crystal  space group  system  method  remark  result
K₂₄Mg₃AlI₃₂  R3m, No. 160  -  r2SCAN+rVV10  -  formation energy from the elements -1.53 eV per atom
ZnIr2S4  Fd-3m  (100) surface, another cut  r2SCAN meta-GGA  may be polar  surface energy σ 1.22 J/m²
(010) Ca₇Ag₂₄BeF₄₈ surface  Cm, No. 8  -  r2SCAN meta-GGA  -  WF 5.85 eV
CuHgAlTe₃  C222₁, No. 20  -  HSE06 hybrid DFT  -  calculated minimum direct band gap 1.31 eV